First-principles data

According to r2SCAN ΔSCF, P on Si's site next to a vacancy of Hf in HfSiO4 (space group I41/amd) (charge -1, atom: Hf with 7 O at 1.96 to 2.22 Å, 3.6 Å from the defect) (remark: such values missed their lab check, which had only other elements; the frozen core may make Hf's shifts 10 to 20% too large) has a change in hafnium 4f binding energy from its perfect-crystal value of -0.52 eV, an initial-state contribution to the Hf 4f core-level shift relative to the perfect crystal of -0.58 eV and a final-state relaxation contribution to the Hf 4f BE shift from the perfect-lattice value of 0.06 eV.

At the r2SCAN+rVV10 level, HfCp(NMe2)3 adsorbed on bare θ-TaN(0001), ending in Ta (coverage 1.12 per nm², intact) (remark: partly dissociated, with a bond stretched by over 18%; the surface is metastable, as it has a lower form) shows a shortest adsorbate–surface Hf–Ta distance of 2.98 angstrom, a shortest adsorbate–surface C–Ta distance of 2.11 angstrom, a largest adsorption-induced change in Hf-C bond length of 2.428 angstrom and a largest Δd(C-C) on adsorption of 0.175 angstrom.

At the RPBE level, substitutional W at the Al site of the Σ5 (210)[001] symmetric tilt grain boundary in CsCl-type RuAl (one impurity atom per 1.19 nm²) (remark: not checked against measurements) shows an E_seg,min (from a substitutional site in bulk RuAl, negative if bound) of 0.12 eV.

According to binary-encounter-Bethe (BEB) theory on G0W0 levels//ωB97X-D3(BJ), gaseous CrCp(OH) (name: (cyclopentadienyl)(hydroxo)chromium) (remark: not checked against measurements) has a total electron-impact ionization cross section at 8 eV of 0.0537 Å², a total electron-impact ionization cross section at 10 eV of 0.468 Å², a total electron-impact ionization cross section at 12 eV of 1.44 Å², a total electron-impact ionization cross section at 15 eV of 3.36 Å², a total electron-impact ionization cross section at 20 eV of 7.04 Å² and a total electron-impact ionization cross section at 30 eV of 12.4 Å².

At the HSE06 level, C_i defect near the interface of nitrided SiO₂ on the (11-20) face of 4H-SiC (depth 0.1 Å in a-SiO₂ from interface 2, q = +2: 1 H, 1 N and 1 Si neighbours, q = -2: 1 O and 2 Si neighbours) (remark: one site in one model; one charge is only metastable; includes a wider rearrangement of the stack; its rebonding leaves an atom further out short of a bond; not converged with the cell's size; this method missed its lab check) shows an E_vert(-1 → -2) − E_V in 4H-SiC of 3.69 eV, an E(q = -2, geometry of q = -1) − E(q = -2, relaxed geometry) of 0.46 eV, an E_vert(-2 → -1) − E_V in 4H-SiC of 2.38 eV, an E(q = -1, geometry of q = -2) − E(q = -1, relaxed geometry) of 0.85 eV and a ΔQ (-1/-2) of 1.2 amu^½ Å.

At the RPBE ΔSCF on r2SCAN+rVV10 geometries level, a surface Ti atom (bonded to 5 N, and to O of the adsorbate; 0.1 Å above the adsorbate-free surface's top heavy atom) beside reacted SOCl2 (split into OS (on Ti) and 2 × Cl (on Ti)) on clean TiN(100) (areal coverage of 0.86 per square nanometer) (remark: its lab check passed, but had no case like this; other products may be lower) shows a XPS chemical shift of Ti 2p3/2 from the substrate component of 0.54 eV.

At the PBEsol on HSE06 geometries level, an O vacancy with added 2 F (charge 0; 1.8 Å into the amorphous SiO2 from the interface; nearest its centre are F at 1.0 Å, Si at 1.6 Å and F at 1.8 Å) in a stack of simulation model 2 of a non-crystalline SiO₂ layer over non-crystalline InGaZnO₄ (remark: atoms' shifts narrowly missed their lab check; one small model of the interface) shows a Si 2p ΔBE due to the defect (initial state, single atom, r = 1.6 Å from the defect centre) of 0.83 eV, an In 3d ΔBE due to the defect (initial state, single atom, r = 2.1 Å from the defect centre) of 0.25 eV, an O 1s ΔBE due to the defect (initial state, single atom, r = 2.2 Å from the defect centre) of -0.01 eV, an O 1s ΔBE due to the defect (initial state, single atom, r = 2.3 Å from the defect centre) of 0.27 eV, an O 1s ΔBE due to the defect (initial state, single atom, r = 2.5 Å from the defect centre) of -0.17 eV and a Si 2p ΔBE due to the defect (initial state, single atom, r = 2.6 Å from the defect centre) of 0.13 eV.

At the r2SCAN+rVV10 level, the reaction Ga(CH3)3(g) → Ga(CH3)2* + CH3* (dissociative adsorption; Ga(CH3)2 goes to the N atom and CH3 to the Ga atom) at two bonded surface atoms (bare Ga and bare N) on clean GaN(10-10), with one Sc atom in the nearest like top site that isn't bonded to the site (1.32 nm² cell) shows a zero-point energy correction to the activation energy from the adsorbed state of 0.00 eV, a ΔZPE of the transition state relative to the separated reactants of 0.05 eV, a zero-point correction to E_ads before reaction of 0.05 eV and a ΔE_ZPE of the product state, referenced to the separated reactants of 0.06 eV.